With optB88-vdW, we obtain for the (11-20) surface of ZnMoN2 in P63mc (5.8 Å film) an electronic density of states near the Fermi level (within about 0.2 eV) of 0.384 states/eV per atom.
With r2SCAN, we obtain for the (101) surface plane of Zr4Ag in I4/m, tetragonal (7.1 Å thick layer) an electronic density of states near the Fermi level (within about 0.2 eV) of 1.123 states/eV per atom.
With PBEsol, we obtain for Sc2CuGa3 in P3m1, trigonal an electronic density of states near the Fermi level (within about 0.2 eV) of 0.250 states/eV per atom, a Hill-averaged shear modulus G_H of 68.25 GPa, an isotropic Young's modulus in the Voigt–Reuss–Hill (VRH) scheme of 165.4 GPa, an elastic constant C11 of 196.0 GPa, an elastic constant C12 of 73.52 GPa and an elastic constant C13 of 47.37 GPa.
Calculations on Zr5NiZn4 in P4/mmm with HSE06 yield an electronic density of states near the Fermi level (within about 0.2 eV) of 0.616 states/eV per atom.
Calculations on HfPt2Si2 in I4/mmm, tetragonal with PBEsol yield an electronic density of states near the Fermi level (within about 0.2 eV) of 0.601 states/eV per atom.
Calculations on the (111) surface plane of Cu3Zn in Pm-3m, cubic (8.4 Å thick layer) with AM05 yield an electronic density of states near the Fermi level (within about 0.2 eV) of 0.389 states/eV per atom.
With r²SCAN+SOC, we obtain for the (001) surface plane of RhPt2Pd8 in C2/m, monoclinic (5.9 Å thick layer) an electronic density of states near the Fermi level (within about 0.2 eV) of 1.847 states/eV per atom.
With r2SCAN, we obtain for Hf2PdP2 in P63/mmc, hexagonal an electronic density of states near the Fermi level (within about 0.2 eV) of 0.174 states/eV per atom.
With PBEsol, we obtain for HfRu2Ge in Fm-3m, cubic (remark: doubtful) an electronic density of states near the Fermi level (within about 0.2 eV) of 0.098 states/eV per atom.
Calculations on the (11-20) surface of Mg4IrPdIn2 in P-6m2 (6.9 Å film) with HSE06 (remark: doubtful) yield an electronic density of states near the Fermi level (within about 0.2 eV) of 0.509 states/eV per atom.
With WC, we obtain for a (100)-oriented slab of Zr4N5 (about 11 Å thick, with oxygen in place of the outermost nitrogen) an electronic density of states near the Fermi level (within about 0.2 eV) of 0.200 states/eV per atom.
With r2SCAN, we obtain for the (100) surface plane of IrCo7Ni2 in C2/m, monoclinic (6.2 Å thick layer) an electronic density of states near the Fermi level (within about 0.2 eV) of 0.938 states/eV per atom, a spin polarisation of the electronic states near the Fermi level of -63.29 % and a largest local magnetic moment (spin contribution) of 2.045 μ_B.